{"formula": "TiB2", "sg": "P6/mmm", "case": "Cd on B's site", "xc": "DFT (r2SCAN)", "q_Bader(Cd) [e]": -0.74, "atomic magnetic moment of cadmium [μ_B]": 0, "V_rel [Å3]": 18.3, "minimum Cd-B distance [Å]": 2.02, "minimum Cd-Ti distance [Å]": 2.51}
{"formula": "Cd adatom on a free-standing InSe monolayer containing a single top-layer Se vacancy", "case": "adsorbed state for incidence from below", "xc": "r2SCAN+rVV10", "QTAIM charge of Cd [e]": 0.07, "local magnetic moment on the Cd atom from Hirshfeld partitioning [μ_B]": 0.00, "total magnetic moment [μ_B]": 0.0, "shortest Cd-Se distance [Å]": 3.56}
{"formula": "Ti2CN", "sg": "I41/amd", "case": "added Cd atom, an ordered alloy, having taken the site of one N, which it pushed off", "xc": "DFT (r2SCAN)", "q_Bader(Cd) [e]": -0.11, "atomic magnetic moment of cadmium [μ_B]": 0, "V_rel [Å3]": 27.4, "minimum Cd-N distance [Å]": 2.11, "minimum Cd-Ti distance [Å]": 2.41}
{"formula": "MoN (molybdenum nitride)", "sg": "Pnma", "case": "cadmium diffusing by the vacancy mechanism, on the Mo site, paired with a V_Mo, axes b < c < a", "xc": "DFT (r2SCAN)", "remark": "a structure wasn't relaxed in its final electronic state", "net atomic charge of Cd from Bader analysis, lowest-energy state [e]": 1.10, "Cd magnetic moment in the lowest-energy configuration [μ_B]": 0, "relaxation volume in the lowest-energy state [Å3]": 0.7, "shortest Cd-N distance in the lowest-energy state [Å]": 2.17, "shortest Cd-Mo distance in the lowest-energy state [Å]": 2.78}
{"formula": "Cd single atom + V_Te(top) + V_Te(bottom), same column, in free-standing 1H-MoTe2 monolayer", "case": "at its adsorption site", "xc": "r2SCAN+rVV10", "QTAIM charge of Cd [e]": 0.19, "local magnetic moment on the Cd atom from Hirshfeld partitioning [μ_B]": 0.55, "total magnetic moment [μ_B]": 2, "shortest Cd-Mo distance [Å]": 2.98}
{"formula": "Ti3SiC2", "sg": "P63/mmc", "case": "Cd migration by the interstitial mechanism", "xc": "DFT (r2SCAN)", "net atomic charge of Cd from Bader analysis, lowest-energy state [e]": -0.69, "Cd magnetic moment in the lowest-energy configuration [μ_B]": 0, "relaxation volume in the lowest-energy state [Å3]": 17.1, "shortest Cd-Ti distance in the lowest-energy state [Å]": 2.76, "shortest Cd-Si distance in the lowest-energy state [Å]": 2.96}
{"formula": "HfN", "sg": "Fm-3m", "case": "Cd migration by the vacancy mechanism, on N's site, paired with a vacancy of N", "xc": "DFT (r2SCAN)", "Bader charge on Cd at the saddle point [e]": -1.03, "μ(Cd) at the transition state [μ_B]": 0, "relaxation volume at the saddle point [Å3]": 24.9, "nearest cadmium-nitrogen distance at the transition state [Å]": 2.11, "nearest cadmium-hafnium distance at the transition state [Å]": 2.50}
{"formula": "RuSi (ruthenium silicide)", "sg": "Pm-3m", "case": "cadmium diffusing by the vacancy mechanism, occupying the Ru lattice site, associated with a missing Ru atom", "xc": "DFT (r2SCAN)", "Bader charge on Cd at the saddle point [e]": 0.33, "μ(Cd) at the transition state [μ_B]": 0, "relaxation volume at the saddle point [Å3]": 13.3, "nearest cadmium-silicon distance at the transition state [Å]": 2.60, "nearest cadmium-ruthenium distance at the transition state [Å]": 2.73}
{"formula": "TiSi2 (titanium silicide)", "sg": "Cmcm", "case": "migration of the cadmium interstitial, setting with a shortest and b longest", "xc": "DFT (r2SCAN)", "Bader charge on Cd at the saddle point [e]": -0.66, "μ(Cd) at the transition state [μ_B]": 0, "relaxation volume at the saddle point [Å3]": 34.0, "nearest cadmium-silicon distance at the transition state [Å]": 2.33, "nearest cadmium-titanium distance at the transition state [Å]": 2.72}
{"formula": "Ni2Si", "sg": "Pnma", "case": "Cd migration by the interstitial mechanism, axes b < a < c", "xc": "DFT (r2SCAN)", "net atomic charge of Cd from Bader analysis, lowest-energy state [e]": 0.38, "Cd magnetic moment in the lowest-energy configuration [μ_B]": 0, "relaxation volume in the lowest-energy state [Å3]": 28.1, "shortest Cd-Si distance in the lowest-energy state [Å]": 2.57, "shortest Cd-Ni distance in the lowest-energy state [Å]": 2.64}